Simulation summary

| Crystal | System | Functional | Remark | Result |
|---|---|---|---|---|
| baddeleyite-type HfO2 | substitutional Ba impurity at the Hf site adjacent to a substitutional Ba impurity at the Hf site, charge -1, spin 1/2, about C1 symmetry, nucleus: O with 1 O at 2.01 Å, 2 Hf at 2.01 to 2.32 Å and 2 Ba at 2.45 to 2.57 Å, part of the defect and with the most spin | HSE06 | this charge is never the stable one | principal component of A(¹⁷O) with the smallest absolute value 17.4 MHz; intermediate-magnitude principal value of the ¹⁷O hyperfine tensor 19.4 MHz; ¹⁷O principal hyperfine coupling constant (largest in magnitude) -245 MHz; core-polarisation term of the isotropic ¹⁷O HFCC 75.6 MHz |
| α-cristobalite SiO2(101) with 4.9 single silanols per nm² | etch step (*CH2)2(*O)SiF + CH3F(g) → (*CH2)2SiF2 + *OCH3 (CH3F breaking the Si-O back bond; CH2 in place of two of the site's O neighbours), 1.63 nm² cell | HSE06-D3(BJ)//r²SCAN+rVV10 | - | computed band gap of the thin slab before the reaction step, including surface states 7.11 eV; slab HOMO energy vs. vacuum before the reaction step -8.38 eV; energy of the lowest unoccupied state of the initial slab, referenced to vacuum -1.28 eV; computed gap between the highest occupied and lowest unoccupied levels of the thin slab, surface states included, after the step and loss of any gaseous product 7.05 eV; top of the slab's occupied states relative to vacuum at the end of the step, with any evolved gas removed -8.34 eV; bottom of the slab's unoccupied states relative to vacuum at the end of the step, with any evolved gas removed -1.29 eV |
| Mo(110), with half a layer of O in threefold hollows (2×1) | N atom (bonded to 2 C and Hf, and to Mo of the surface; one of 2 alike) of intact adsorbed Hf(NEtMe)4, coverage 0.55 per nm² | RPBE ΔSCF on r²SCAN+rVV10 geometries | not checked against measurements; at best metastable, as a reacted form is lower | core-level N 1s binding-energy shift (relative to N bonded to 2 C and Hf in gaseous Hf(NEtMe)4, after adding the adsorbate-free surface's work function) -0.08 eV |